Simulation summary

- tetragonal Br4Rb2Zn [I4/mmm, no. 139]: rSCAN (remark: doubtful: it includes the strain energy of another functional's geometry) formation energy -1.6 eV/atom
- cubic MnRh [Pm-3m, no. 221], +1.6% biaxial strain in the (110) plane: CHGNet 0.3.0 (machine-learned potential) energy relative to the unstrained cell 2.718 meV/atom, mean in-plane stress, positive in tension 1.449 GPa
- cubic CaNSc3 [Pm-3m, no. 221]: PET-OMat-S (machine-learned potential) lowest optical phonon at the zone centre (negative if imaginary) 153.9 cm⁻¹
- In3Ga5P2As6 [R3m]: r2SCAN meta-GGA volume 24 Å³/atom
- tetragonal AsCs2PSr2 [P4mm, no. 99]: PBEsol+D3(BJ) electron effective mass 0.24 m_e
- cubic Hf2RhRu [Fm-3m, no. 225], on the lattice of Ti2RuRh: SG4 computed band gap 0.0 eV
- orthorhombic B3N2P [Imm2, no. 44], +3.6% biaxial strain in the (100) plane, other dimensions held: DFT (PBEsol) mean distance to the nearest neighbour 1.692 Å, shortest distance from P to its first shell of neighbours 1.876 Å, longest distance from P to its first shell of neighbours 1.979 Å
- 8H-CSi [P6_3mc, no. 186], at 6 GPa: DFT (PBEsol) static dielectric constant 10 [observed: CSi (α, wurtzite type) at ambient pressure: static permittivity 10.2 (at 1 MHz)]
- rhombohedral AgCs3K2Sb2 [R-3m, no. 166], -4.5% biaxial strain in the (0001) plane: DFT (PBEsol) computed band gap 1.3 eV
- triclinic BiIn3O16Ta4 [P1, no. 1]: DFT (PBEsol) (remark: doubtful: the cell and its end members may not have kept one structure) energy of mixing from BiTaO4 and InTaO4 in the P-1 structure 14.23 meV/atom
- InGeTe [R-3m], on the lattice of InSnTe: DFT-LDA lowest optical phonon at the zone centre (negative if imaginary) 29.10 cm⁻¹
- Cd3SnSe4 [I-42m]: MACE-MPA-0 (machine-learned potential) volume 33 Å³/atom
- rhombohedral Pt3Ru2 [R-3m, no. 166], +1.6% biaxial strain in the (0001) plane: PET-OMat-S (machine-learned potential) (remark: without LO-TO splitting) highest zone-center phonon 244 cm-1
- monoclinic AsCs8I2P [C2/m, no. 12]: DFT-LDA computed band gap 0.0 eV
- cubic CaCr4MnSe8 [F-43m, no. 216], +1% uniaxial strain along [111], other dimensions held: HSE06 hybrid DFT (remark: without LO-TO splitting) highest zone-center phonon 288 cm-1
- OZn, -3% biaxial strain in the (10-10) plane, other dimensions held: DFT-LDA energy relative to the unstrained cell 23.61 meV/atom, mean in-plane stress, positive in tension -11.56 GPa